DFT results

The (100) face of InGa2P2Sb [I-4m2] (6.2 Å slab) was studied in MACE-MPA-0 (machine-learned potential), where its specific surface energy equals 0.53 J m-2.

The (010) face of FeB-type YPt [Pnma] (9.0 Å slab) was studied in GGA-PBE, where its electronic density of states near the Fermi level (within about 0.2 eV) equals 0.598 states/eV per atom.

Ta4NbC5 [C2/m] was studied in r²SCAN, where its electronic density of states near the Fermi level (within about 0.4 eV) equals 0.317 states/eV per atom.

Within revPBE, Al3GaP4 [P-43m] is found to have a mixing energy relative to AlP and GaP in the F-43m structure of 1.504 meV per atom.

Within r²SCAN, GaAlSb2 [Cm] is found to have an electronic density of states near the Fermi level (within about 0.2 eV) of 0.389 states/eV per atom.

Within LDA, the (11-20) surface of Hf2Zr2CN3 [P-3m1] (4.7 Å film) is found to have an electronic density of states near the Fermi level (within about 0.2 eV) of 0.705 states/eV per atom.

Within GGA-PBEsol, the Pb_Hf defect (site 2 of 2) in Hf2Zr2TiN5 [R3m] (1 out of 8) is found to have an electronic density of states near the Fermi level (within about 0.4 eV) of 0.314 states/eV per atom.

ScGaF6 [R-3] was studied in HSE, where its calculated band-gap energy equals 8.78 eV.

The (001) face of In2WO6 [P42/mnm] (14.5 Å slab) was studied in PET-OMat-S (machine-learned potential), where its specific surface energy equals 1.16 J m-2.

IrCoCdSi [P4mm] was studied in optB88-vdW, where its electronic density of states near the Fermi level (within about 0.2 eV) equals 0.529 states/eV per atom, its ⟨vF⟩ equals 3.863 10⁵ m/s, its DOS spin polarization near EF equals -3.48 % and its maximum spin magnetic moment on a single atom equals 0.103 μB.

Within PET-OMat-S (machine-learned potential), YAlSc8N10 [Cmmm] is found to have a compression modulus of 190 GPa.

Within GGA-PBEsol, the (010) surface of Ga4AsSb3 [Cm] (8.5 Å film) is found to have a specific surface energy of 0.55 J m-2.

Within MACE-MPA-0 (machine-learned potential), MgRuO3 [R3c] is found to have an elastic tensor component C44 of 80.39 GPa and a highest zone-center phonon frequency of the computed cell of 548.3 1/cm.

WSiC2 [P3m1] was studied in optB86b-vdW (remark: doubtful: it includes the strain energy of another functional's geometry), where its formation energy per atom equals 0.29 eV/atom.

Within rev-vdW-DF2, a sheet of FeCoSeTe [Pmm2] (4 layers) (remark: doubtful) is found to have an electronic density of states near the Fermi level (within about 0.2 eV) of 0.552 states/eV per atom.

A nanosheet of Si2AsP [Cm] (layer count 1) was studied in PBE+D3(BJ), where its formation energy per atom equals -0.02 eV/atom.

The (11-20) face of Cd5S4Se [R3m] (8.3 Å slab) was studied in GGA-PBEsol, where its electron affinity χ equals 4.34 eV.

Within LDA, the (0001) face of β-trisilicon tetranitride (4.4 Å slab) is found to have an ionization energy of 6.05 eV.

Within GGA-PBEsol, Zr3CN2 [Immm] is found to have an electronic density of states near the Fermi level (within about 0.4 eV) of 0.284 states/eV per atom.

Within PET-MAD-S 1.6 (machine-learned potential), Ga5Sb4As [Cm] is found to have a volume per atom of 27.7 A^3/atom.

A sheet of Pt2SSe3 [Cm] (2 layers) was studied in r²SCAN+rVV10 (remark: doubtful), where its ionization energy equals 5.71 eV.

Co4AlSiO8 [F-43m] was studied in r²SCAN, where its electronic density of states near the Fermi level (within about 0.4 eV) equals 0.413 states/eV per atom, its DOS spin polarization near EF equals -99.95 % and its maximum spin magnetic moment on a single atom equals 2.789 μB.

Within PET-MAD-S 1.6+D3(BJ) (machine-learned potential), 6H-zinc monosulfide [P63mc] is found to have a formation energy per atom of -1.06 eV/atom. Measurements on ZnS (zinc blende, F-43m) find a formation enthalpy of -203 kJ/mol (298 K).

Bi3Se4 [R-3m] was studied in r²SCAN+rVV10, where its electronic density of states near the Fermi level (within about 0.4 eV) equals 0.332 states/eV per atom.